compound; symmetry; system; theory; theoretical band gap [eV]
Mg4Y5Zn(110); P4/mmm, #123; thickness t = 10.3 Å; PBEsol; 0.0
Na3LiWO5(001); P-1, #2; thickness t = 14.1 Å; N12-SX; 4.7